[HISS] an O vacancy with added 2 H near the interface of SiO2 on the polar faces of 4H-SiC (model 3), 0.8 Å into the amorphous SiO2 from interface 1, the Si face, (0001), of 4H-SiC against SiO2 (remark: one site in one model; the same calculation in HSE06 missed its lab check): transition level above valence band of 4H-SiC (+2/0) = 1.13 eV